Computed values

Se (Pbam) was studied in r2SCAN+rVV10, where its NN Se–Se separation equals 2.36 Å.
Within r2SCAN+rVV10, C$_{16}$H$_{20}$N$_8$O$_8$Zn (P$\bar{1}$) is found to have a d$_{NN}$(O–H) of 0.97 Å, a d$_{NN}$(N–H) of 1.03 Å, a d$_{NN}$(C–H) of 1.08 Å, a d$_{NN}$(C–O) of 1.25 Å, a d$_{NN}$(C–N) of 1.33 Å and a d$_{NN}$(Zn–N) of 2.11 Å.
LaPO (Cmcm) was studied in r²SCAN, where its NN P–P separation equals 2.26 Å and its d$_{NN}$(La–O) equals 2.38 Å.
Within r2SCAN+rVV10, Pb$_4$TeBr$_6$ (Cm) is found to have a d$_{NN}$(Pb–Br) of 2.99 Å and a d$_{NN}$(Pb–Te) of 3.06 Å.
Within r2SCAN+rVV10, KCsGeBr$_4$ (I4mm) is found to have a d$_{NN}$(Ge–Br) of 2.65 Å, a d$_{NN}$(K–Br) of 3.28 Å and a d$_{NN}$(Cs–Br) of 3.46 Å.
Within r²SCAN, Zn$_2$CdBaF$_8$ (P$\bar{1}$) is found to have a d$_{NN}$(Zn–F) of 1.94 Å, a d$_{NN}$(Cd–F) of 2.25 Å and a d$_{NN}$(Ba–F) of 2.57 Å.
Within r²SCAN, Al$_2$Ga$_2$Au$_5$ (P$\bar{1}$) is found to have a d$_{NN}$(Au–Al) of 2.61 Å and a d$_{NN}$(Au–Ga) of 2.61 Å.
Within r²SCAN, Zr2V2Rh (I4/mmm) is found to have a NN V–V separation of 2.68 Å and a d$_{NN}$(Zr–Rh) of 2.83 Å.
LiHC2O2 (P-1) was studied in r²SCAN, where its d$_{NN}$(H–C) equals 1.08 Å, its d$_{NN}$(C–O) equals 1.26 Å and its d$_{NN}$(Li–O) equals 1.93 Å.
Within r²SCAN, Zn$_4$Au$_3$PdBa$_2$ (P$\bar{4}$m2) is found to have a d$_{NN}$(Au–Zn) of 2.61 Å, a d$_{NN}$(Pd–Zn) of 2.61 Å and a d$_{NN}$(Ba–Pd) of 3.41 Å.
Pb$_2$KCs$_2$Cl$_7$ (I4/mmm) was studied in r2SCAN+rVV10, where its d$_{NN}$(Pb–Cl) equals 2.80 Å, its d$_{NN}$(Cs–Cl) equals 3.36 Å and its d$_{NN}$(K–Cl) equals 3.78 Å.
Sn$_2$Au$_2$Ca (C2/m) was studied in r²SCAN, where its d$_{NN}$(Au–Sn) equals 2.72 Å and its d$_{NN}$(Ca–Au) equals 3.28 Å.
Within r²SCAN, Co$_3$SrSi$_2$ (P6/mmm) is found to have a d$_{NN}$(Co–Si) of 2.30 Å and a d$_{NN}$(Sr–Si) of 3.13 Å.
In$_3$CuZr$_5$ (P$\bar{6}$2m) was studied in r²SCAN, where its NN Cu–Cu separation equals 2.63 Å, its d$_{NN}$(Zr–Cu) equals 2.70 Å, its d$_{NN}$(Zr–In) equals 2.94 Å and its NN Zr–Zr separation equals 2.94 Å.
Cr4As3P (Pmm2) was studied in r²SCAN, where its d$_{NN}$(Cr–P) equals 2.47 Å and its d$_{NN}$(Cr–As) equals 2.51 Å.
InCdRbCl$_6$ (P312) was studied in r2SCAN+rVV10, where its d$_{NN}$(In–Cl) equals 2.53 Å, its d$_{NN}$(Cd–Cl) equals 2.63 Å and its d$_{NN}$(Rb–Cl) equals 3.23 Å.
Within r²SCAN, Ca2Ag4F9 (C2/c) is found to have a d$_{NN}$(Ag–F) of 2.21 Å and a d$_{NN}$(Ca–F) of 2.25 Å.
Ru$_2$NbSc (P4/mmm) was studied in r²SCAN, where its d$_{NN}$(Nb–Ru) equals 2.75 Å and its d$_{NN}$(Sc–Ru) equals 2.75 Å.
Within r2SCAN+U, RhNiCuO$_4$ (Imma) is found to have a d$_{NN}$(Cu–O) of 1.92 Å, a d$_{NN}$(Rh–O) of 1.99 Å and a d$_{NN}$(Ni–O) of 2.02 Å.
Within r²SCAN, Rb$_2$CsGeF$_7$ (P4/mbm) is found to have a d$_{NN}$(Ge–F) of 1.80 Å, a d$_{NN}$(Rb–F) of 2.83 Å and a d$_{NN}$(Cs–F) of 2.96 Å.
NiTi$_2$P$_5$ (Pnma) was studied in r²SCAN, where its d$_{NN}$(Ni–P) equals 2.16 Å, its NN P–P separation equals 2.19 Å and its d$_{NN}$(Ti–P) equals 2.49 Å.
Within r2SCAN+rVV10, K2PdSe2 (Immm) is found to have a d$_{NN}$(Pd–Se) of 2.49 Å and a d$_{NN}$(K–Se) of 3.33 Å.
Within r2SCAN+rVV10, RbK2BiSe3 (P213) is found to have a d$_{NN}$(Bi–Se) of 2.67 Å, a d$_{NN}$(K–Se) of 3.28 Å and a d$_{NN}$(Rb–Se) of 3.49 Å.
Within r²SCAN, BaNiIrAs2 (I-4m2) is found to have a d$_{NN}$(Ir–As) of 2.42 Å, a d$_{NN}$(Ni–As) of 2.42 Å and a d$_{NN}$(Ba–As) of 3.41 Å.